DFT results

At the r²SCAN+rVV10 level, Ce₂PbAt₂ (P-3m1, #164) shows a net moment of 0.0 μB per atom.

At the r²SCAN+U level, potassium lanthanum plutonium bromide (KLaPuBr₆) (P-31c, #163) shows a net moment of 0.7 μB per atom.

At the r²SCAN+U level, PbCrF4 (I4/mcm) shows a net moment of 0.7 μB per atom.

According to r²SCAN, Sc₆AuGa₃ intermetallic (P2₁/m, #11) has a net moment of 0.0 μB per atom.

At the r²SCAN level, TlCoCrSe3 (P21/m) shows a net moment of 0.0 μB per atom.

According to r²SCAN+U, Fe₅V(PO₄)₆ (P1, #1) has a net moment of 0.1 μB per atom.

At the r²SCAN level, lithium protactinium selenide (Li₂PaSe₃) (Immm, #71) shows a net moment of 0.0 μB per atom.

At the r²SCAN+U level, barium tantalum vanadium oxide (Ba₂TaVO₆) (I4/mmm, #139) shows a net moment of 0.0 μB per atom.

At the r²SCAN level, yttrium chromium nitride (Y₂CrN₃) (Immm, #71) shows a net moment of 0.0 μB per atom.

At the r²SCAN level, manganese gallium chromium sulfide (MnGaCr₄S₈) (F-43m, #216) shows a net moment of 0.5 μB per atom.

At the r²SCAN+U level, copper magnesium cobalt fluoride (CuMgCoF₆) (C2/c, #15) shows a net moment of 0.2 μB per atom.

At the r²SCAN level, iron silicide (Fe₃₁Si₁₂) (P321, #150) shows a net moment of 1.7 μB per atom.

At the r²SCAN level, Sc₅Ge₂Bi (I4/mcm, #140) shows a net moment of 0.2 μB per atom.

According to r²SCAN+U, yttrium manganese zirconium oxide (Y₄Mn₅ZrO₁₅) (P1, #1) has a net moment of 0.0 μB per atom.

At the r²SCAN level, silver chromium sulfide (Ag₃CrS₄) (Pmn2₁, #31) shows a net moment of 0.1 μB per atom.

According to r²SCAN+rVV10, NaCuPuTeSe₂ (P2₁/m, #11) has a net moment of 0.7 μB per atom.

According to r²SCAN+U, BiMnO₃ (bismuth manganite) (P2₁/c, #14) has a net moment of 0.8 μB per atom. Experiment gives BiMnO3 (monoclinic perovskite, C2/c) a saturation moment per atom of 0.72 μB.

At the r²SCAN level, ZrCo₅ intermetallic (P6/mmm, #191) shows a net moment of 1.2 μB per atom.

At the r²SCAN level, V₃CrMn₂ intermetallic (P4/mmm, #123) shows a net moment of 0.1 μB per atom.

At the r²SCAN level, Ti₄Co intermetallic (I4/m, #87) shows a net moment of 0.0 μB per atom.

At the r²SCAN level, NiIrGa intermetallic (Cm, #8) shows a net moment of 0.2 μB per atom.

According to r²SCAN, TiCu4Sn (F-43m) has a net moment of 0.3 μB per atom.

At the r²SCAN+rVV10 level, potassium thallium ruthenium bromide (KTl₂RuBr₈) (P2/m, #10) shows a net moment of 0.0 μB per atom.

According to r²SCAN, La4AgZn (P4/mmm) has a net moment of 0.4 μB per atom.